Computed values

clean monoclinic HfO₂(1̄11) slab, C atom (bonded to 2 H and 2 C; one of 2 alike) of intact adsorbed BuSH, θ = 0.76 nm⁻²
functional: r2SCAN on r2SCAN+rVV10 geometries
Bader atomic charge q(C) in the electronic ground state: 0.07 e
final-state Bader charge of C, including the core-hole charge: -1.06 e
core-hole-induced increase in the adsorbate's Bader electron count (overestimates CT): 0.09
peak-to-peak variation of the initial-state carbon 1s shift among like atoms: 0.26 eV

clean (0001) surface of β-Si₃N₄, C atom (bonded to 3 H and N; one of 4 alike) of intact adsorbed W(NtBu)2(NMe2)2, θ = 0.67 nm⁻²
functional: r2SCAN on r2SCAN+rVV10 geometries
remark: the surface is metastable, as it has a lower form; partly dissociated, with a bond stretched by over 18%
Bader atomic charge q(C) in the electronic ground state: 0.32 e
final-state Bader charge of C, including the core-hole charge: -0.78 e
core-hole-induced increase in the adsorbate's Bader electron count (overestimates CT): 0.16
peak-to-peak variation of the initial-state carbon 1s shift among like atoms: 0.60 eV

α-cristobalite SiO₂(101) surface with 4.9 single silanol groups per nm², C atom (in C2H3Cl2HfO2; bonded to 3 H and C) of the adsorbed product of the step O-HfCl3* + AcOH → O-HfCl2(OAc)* + HCl (earlier: HfCl4 binds at O-H and loses Cl as HCl), θ = 0.61 nm⁻²
functional: r2SCAN on r2SCAN+rVV10 geometries
remark: the product may have lower forms
Bader atomic charge q(C) in the electronic ground state: 0.03 e
final-state Bader charge of C, including the core-hole charge: -1.11 e
core-hole-induced increase in the adsorbate's Bader electron count (overestimates CT): 0.08

bare monoclinic ZrO2(-111), C atom (in C2H6N; bonded to 3 H and N; C-N 1.43 Å) of the adsorbed product of the step Hf(NMe2)3* → Hf(NMe2)2* + NMe2* (earlier: Hf(NMe2)4 dissociates at its bond to NMe2), coverage 0.75 per nm²
functional: r2SCAN on r2SCAN+rVV10 geometries
remark: the product may have lower forms
Bader atomic charge q(C) in the electronic ground state: 0.44 e
final-state Bader charge of C, including the core-hole charge: -0.76 e
core-hole-induced increase in the adsorbate's Bader electron count (overestimates CT): 0.25

bare MgO(100), C atom (bonded to 2 C and F) of intact adsorbed hexafluorobutadiene, coverage 0.71 per nm²
functional: r2SCAN on r2SCAN+rVV10 geometries
remark: at best metastable, as a reacted form is lower
Bader atomic charge q(C) in the electronic ground state: 0.79 e
final-state Bader charge of C, including the core-hole charge: -0.57 e
core-hole-induced increase in the adsorbate's Bader electron count (overestimates CT): 0.15

Ge(100)-(2×1), with one H on each dimer atom, C atom (in C2H6Ga; bonded to 3 H and Ga; one of 2 alike) of the adsorbed product of the step Ge-H* + GaMe3 → Ge-GaMe2* + CH4, coverage 0.78 per nm²
functional: r2SCAN on r2SCAN+rVV10 geometries
remark: the product may have lower forms
Bader atomic charge q(C) in the electronic ground state: -0.37 e
final-state Bader charge of C, including the core-hole charge: -1.21 e
core-hole-induced increase in the adsorbate's Bader electron count (overestimates CT): 0.33

clean Cu(100), C atom (bonded to 3 H and Si; one of 3 alike) of intact adsorbed SiMe3Cl, θ = 0.99 nm⁻²
functional: r2SCAN on r2SCAN+rVV10 geometries
Bader atomic charge q(C) in the electronic ground state: -0.77 e
peak-to-peak variation of the initial-state carbon 1s shift among like atoms: 0.15 eV

bare (101̄0) face of AlN, C atom (bonded to O and Co, and to N of the surface) of intact adsorbed CoCp(CO)2, θ = 1.08 nm⁻²
functional: r2SCAN on r2SCAN+rVV10 geometries
remark: less sure, as electrons probably drifted into a level that the hole pulls down
final-state Bader charge of C, including the core-hole charge: 0.14 e
core-hole-induced increase in the adsorbate's Bader electron count (overestimates CT): 0.89

bare Cu2O(111), C atom (bonded to H and 2 C) of intact adsorbed acetylacetone (enol), coverage 0.81 per nm²
functional: r2SCAN on r2SCAN+rVV10 geometries
remark: another termination may be more stable; the surface is metastable, as it has a lower form; includes a rearrangement of the slab; less sure, as electrons probably drifted into a level that the hole pulls down
final-state Bader charge of C, including the core-hole charge: -1.24 e
core-hole-induced increase in the adsorbate's Bader electron count (overestimates CT): 0.22

Ir(111) surface with a 1/4 ML (2×2) oxygen overlayer in fcc hollow sites, C atom (bonded to 2 H and 2 C) of intact adsorbed EtCOOH, θ = 0.98 nm⁻²
functional: r2SCAN on r2SCAN+rVV10 geometries
remark: at best metastable, as a reacted form is lower; the hole is probably overscreened in this small cell
final-state Bader charge of C, including the core-hole charge: -1.07 e
core-hole-induced increase in the adsorbate's Bader electron count (overestimates CT): 0.37

clean W(110), C atom (bonded to O and Co, and to 3 W of the surface; one of 2 alike) of intact adsorbed CoCp(CO)2, θ = 0.88 nm⁻²
functional: r2SCAN on r2SCAN+rVV10 geometries
remark: at best metastable, as a reacted form is lower
Bader atomic charge q(C) in the electronic ground state: -0.26 e
final-state Bader charge of C, including the core-hole charge: -0.77 e
core-hole-induced increase in the adsorbate's Bader electron count (overestimates CT): 1.06

single C atom inserted into amorphous Ta₅₀Si₂₀N₃₀, one cell, ground-state site, nearest neighbors Ta at 2.11, 2.11, 2.19, 2.25, 2.43 and 2.44 Å
functional: DFT-r2SCAN
remark: a learned potential made the glass
AIM charge of C: -1.81 e
C partial volume (approx.): 3.0 Å^3
largest single-atom displacement in the host matrix (species: Si): 0.61 Å

bixbyite In₂O₃ (Ia3̄), C–Zn complex (C_O–Zn_In), charge +3, on the In site with 6 O at 2.13 to 2.23 Å, atom: C with 2 O at 1.29 Å and 1 Zn at 1.91 Å, part of the defect
functional: DFT-r2SCAN
ground-state q_Bader(C): 1.28 e

bare Ta(110), C atom (in C2H5Al; bonded to 3 H and Al) of reacted AlMe3 (split into C2H5Al (on Ta), H (on Ta) and CH3 (on Ta)), coverage 0.81 per nm²
functional: r2SCAN on r2SCAN+rVV10 geometries
remark: other products may be lower
Bader atomic charge q(C) in the electronic ground state: -0.79 e

bare Mo(110), C atom (in CH3; bonded to 3 H, and to 3 Mo of the surface) of reacted SiMe3F (split into C2H6FSi (on Mo) and CH3 (on Mo)), coverage 0.89 per nm²
functional: r2SCAN on r2SCAN+rVV10 geometries
remark: other products may be lower
Bader atomic charge q(C) in the electronic ground state: -0.61 e
final-state Bader charge of C, including the core-hole charge: -1.29 e
core-hole-induced increase in the adsorbate's Bader electron count (overestimates CT): 0.66

OH-terminated bixbyite Y₂O₃(111) with a bridging OH density of 3.1 nm⁻², C atom (in CHO2; bonded to H and 2 O) of reacted HCOOH (split into CHO2 (on Y) and H (on O)), θ = 0.52 nm⁻²
functional: r2SCAN on r2SCAN+rVV10 geometries
remark: other products may be lower
Bader atomic charge q(C) in the electronic ground state: 1.68 e

bare hexagonal La2O3(0001), C atom (bonded to H and 2 C, and to La of the surface) of intact adsorbed hexafluoroacetylacetone (enol), coverage 0.83 per nm²
functional: r2SCAN on r2SCAN+rVV10 geometries
Bader atomic charge q(C) in the electronic ground state: -0.02 e

bare, unpassivated (101) surface of the anatase polymorph of TiO₂, C atom (bonded to 3 F and C) of intact adsorbed CF3COOH, θ = 0.86 nm⁻²
functional: r2SCAN on r2SCAN+rVV10 geometries
Bader atomic charge q(C) in the electronic ground state: 1.92 e
final-state Bader charge of C, including the core-hole charge: 0.95 e
core-hole-induced increase in the adsorbate's Bader electron count (overestimates CT): 0.12

Ru(0001) with a quarter monolayer of atomic oxygen adsorbed at hcp hollows in a (2×2) arrangement, C atom (in CH3; bonded to 3 H, and to Ru of the surface) of reacted Hf(MeCp)2Me(OMe) (split into C13H17HfO (on O) and CH3 (on Ru)), θ = 0.57 nm⁻²
functional: r2SCAN on r2SCAN+rVV10 geometries
remark: other products may be lower
Bader atomic charge q(C) in the electronic ground state: -0.20 e
final-state Bader charge of C, including the core-hole charge: -1.12 e
core-hole-induced increase in the adsorbate's Bader electron count (overestimates CT): 0.64

clean Pt(111), C atom (in CO; bonded to O, and to 3 Pt of the surface) of the adsorbed product of the step CCTBA → CO* + C11H10Co2O5* (CCTBA dissociates at its Co-C bond), θ = 0.94 nm⁻²
functional: r2SCAN on r2SCAN+rVV10 geometries
remark: the program warned about the relaxation's electronic state; the product may have lower forms
Bader atomic charge q(C) in the electronic ground state: 0.90 e
final-state Bader charge of C, including the core-hole charge: 0.15 e
core-hole-induced increase in the adsorbate's Bader electron count (overestimates CT): 1.20

bare Pnma-NiSi(010) (shortest cell edge along b), C atom (bonded to O and Co) of intact adsorbed CoCp(CO)2, θ = 0.89 nm⁻²
functional: r2SCAN on r2SCAN+rVV10 geometries
remark: the thin slab distorts; the surface is metastable, as it has a lower form; partly dissociated, with a bond stretched by over 18%
Bader atomic charge q(C) in the electronic ground state: 0.92 e
final-state Bader charge of C, including the core-hole charge: 0.28 e
core-hole-induced increase in the adsorbate's Bader electron count (overestimates CT): 0.91

hydroxylated rutile SnO₂(110) with surface densities of 4.7 terminal and 4.7 bridging OH per nm², C atom (in C2H5O; bonded to 2 H, O and C) of the adsorbed product of the step OH* + EtOH → OEt* + H2O, θ = 0.78 nm⁻²
functional: r2SCAN on r2SCAN+rVV10 geometries
remark: the product may have lower forms
Bader atomic charge q(C) in the electronic ground state: 0.53 e
final-state Bader charge of C, including the core-hole charge: -0.61 e
core-hole-induced increase in the adsorbate's Bader electron count (overestimates CT): 0.17

zinc-blende AlAs (F4̄3m), C–H complex (C_As–Hᵢ), charge 0, atom: C with 1 H at 1.13 Å and 3 Al at 2.02 Å, part of the defect
functional: DFT-r2SCAN
ground-state q_Bader(C): -1.94 e